Calculated properties

HSE predicts that a neutral As interstitial in HfZrTiPdNi3As4 (P1) (33-atom cell) has a theoretical highest occupied to lowest unoccupied eigenvalue gap of 0.000 eV.
HSE gives a Pb dopant on a Zn site (Pb(Zn)) in chalcopyrite ZnSnAs2 (1/8 substitution) a theoretical highest occupied to lowest unoccupied eigenvalue gap of 0.000 eV.
WC gives AgCu2PSe4 (I-42m) a theoretical highest occupied to lowest unoccupied eigenvalue gap of 0.133 eV.
r2SCAN+rVV10 gives a neutral S-on-Mo antisite (S(Mo)) (site 1 of 4) in ordered MoS0.5Te1.5 (Pmm2, #25) (24-atom host supercell) (remark: doubtful: the moment doesn't fit the electron count, so bands are partly filled on this k-mesh) a theoretical highest occupied to lowest unoccupied eigenvalue gap of 0.000 eV.
GGA-PBEsol gives the neutral Si vacancy (V(Si)) (site 4 of 4) in ordered Sn0.125Si0.875C (C2, #5) (48-atom host supercell) a theoretical highest occupied to lowest unoccupied eigenvalue gap of 0.000 eV.
r²SCAN predicts that a Zn dopant on a Cu site (Zn(Cu)) in RbCuO (I4/mmm, #139) (1/12 substitution) (remark: doubtful: a missing or small moment may come from starting with too little spin, or none) has a theoretical highest occupied to lowest unoccupied eigenvalue gap of 0.000 eV.
SOGGA predicts that a Fe dopant on a Pt site (Fe(Pt)) in Tl2PtCl6 (Fm-3m, #225) (1/4 substitution) has a theoretical highest occupied to lowest unoccupied eigenvalue gap of 0.000 eV.
DFT-LDA gives a Se dopant on a Te site (Se(Te)) (3-fold site) in KHTe (P1, #1) (x_Se = 25%) a theoretical highest occupied to lowest unoccupied eigenvalue gap of 0.109 eV.
mBEEF gives a Ge dopant on a Zn site (Ge(Zn)) in chalcopyrite ZnSiAs2 (I-42d, #122) (x_Ge = 25%) a theoretical highest occupied to lowest unoccupied eigenvalue gap of 0.000 eV.
rVV10 predicts that a neutral Mo-on-Te antisite (site 3 of 3) in W3MoS5Te3 (Cm) (24-atom cell) has a theoretical highest occupied to lowest unoccupied eigenvalue gap of 0.000 eV.
vdW-DF3-opt2 gives the neutral Nb vacancy (V(Nb)) (site 6 of 6) in ordered NbAs0.25P0.75 (Pmm2, #25) (32-atom host supercell) a theoretical highest occupied to lowest unoccupied eigenvalue gap of 0.000 eV.
optB88-vdW predicts that Pb4Cd3SeTe6 (P-1, #2) has a theoretical highest occupied to lowest unoccupied eigenvalue gap of 0.165 eV.
GGA-PBEsol gives the neutral Rb vacancy (V(Rb)) in Rb2MnHgCl6 (R-3, #148) (30-atom host supercell) (remark: not the ground state) a theoretical highest occupied to lowest unoccupied eigenvalue gap of 0.000 eV.
HSE predicts that the neutral Os vacancy (V(Os)) in NbOsSb (F-43m, #216) (24-atom host supercell) has a theoretical highest occupied to lowest unoccupied eigenvalue gap of 0.000 eV.
GFN1-xTB (tight binding) predicts that a neutral Sn vacancy in SnSi6 (C2/m) (42-atom cell) has a theoretical highest occupied to lowest unoccupied eigenvalue gap of 0.000 eV.
HSE gives a Ti dopant on an Al site (Ti(Al)) (site 2 of 3) in In2Ga3Al3P8 (Pm, #6) (1/6 substitution) a theoretical highest occupied to lowest unoccupied eigenvalue gap of 1.541 eV, a total spin magnetic moment of the cell of 1 Bohr magnetons and a largest single-site spin moment (m_max) of 0.822 Bohr magnetons.